Computed values

1. HfF₄(s) in C2/c, etch reaction HfF4(s) + H(Me2amd)(g) → HfF3(Me2amd)(g) + HF(g) (Me2amd = N,N'-dimethylacetamidinate): ωB97M-V//r²SCAN+rVV10 (remark: only r2SCAN+rVV10 has a lab check's verdict) overall reaction energy per atom removed 2.92 eV
2. gaseous MoCp2F, name: bis(cyclopentadienyl)fluoromolybdenum: ωB97M-V//ωB97X-D3(BJ) (remark: spin-contaminated) change in the cation's energy on relaxing from the neutral's geometry -0.21 eV
3. amorphous In-Ga-Zn-O (In:Ga:Zn = 4:2:3), Zn atom (bonded to 5 O; to 4 O without the defect; 3.67 Å from the defect) at interstitial H (charge +1; as a hydroxyl; nearest metals Zn at 2.5 Å, Zn at 2.7 Å, Zn at 2.8 Å, In at 2.9 Å and Ga at 3.6 Å): LAK on r²SCAN geometries (remark: such values missed their lab check; a learned potential made the glass) quadrupole coupling C_Q of ⁶⁷Zn -25.6 MHz
4. Ru(C2H5)Cp(CO)2 adsorbed on Ru(0001) precovered with 5.0 O per nm², supercell area of 1.59 nm²: RPBE//rev-vdW-DF2 (remark: the same calculation in rev-vdW-DF2 missed its lab check on clean surfaces) adsorption energy (negative if bound) 0.35 eV, change in adsorption energy from the clean surface (positive if weaker) 0.69 eV
5. Co + Cs system (two neutral atoms in free space), state: lowest found, energy reference: free atoms: scalar-relativistic Hartree-Fock (remark: not checked against measurements) interaction energy (0.7 Å apart) 699.3 eV, interaction energy (0.8 Å apart) 427.9 eV, interaction energy (0.9 Å apart) 261.3 eV, interaction energy (1 Å apart) 162.2 eV, interaction energy (1.1 Å apart) 103.6 eV, interaction energy (1.2 Å apart) 68.17 eV
6. Ga1 N1, lithium-on-gallium substitution (Li_Ga), charge -1, spin 1/2, about C3v symmetry, nucleus: Ga with 4 N at 1.94 to 1.95 Å, 4.37 Å from the atom with the most spin, mean of 6 alike: PBEsol on HSE06 geometries (remark: the isotropic part lacks core polarization) isotropic ⁶⁹Ga hyperfine coupling a -8.47 MHz, axial ⁶⁹Ga hyperfine coupling b (A∥ = a + 2b) 0.91 MHz
7. Al2 Ca1 in Fd-3m, #227, nitrogen interstitial (Nᵢ): RPBE + defect scattering theory (remark: not checked against measurements) residual resistivity in the dilute limit 15.2 μΩ cm per at.%
8. amorphous InGaZnO4 of low density (4.75 g/cm³), O atom (bonded to 1 In and 2 Ga; 2.28 Å from the defect) at an O vacancy holding one H (charge +1; as H on metal; the missing O was bonded to 2 In and 1 Ga; nearest metals Ga at 1.8 Å, In at 2.3 Å, In at 2.4 Å, Ga at 3.3 Å and Zn at 3.4 Å): r2SCAN meta-GGA (remark: not checked against measurements; a learned potential made the glass; without the cell's charged background, about 0.2 eV higher per unit of positive charge; with the core hole its sign may differ) initial-state O 1s binding-energy shift (relative to its element's mean in the defect-free film) 0.81 eV, initial-state O 1s binding-energy shift (relative to the same atom without the defect) 0.59 eV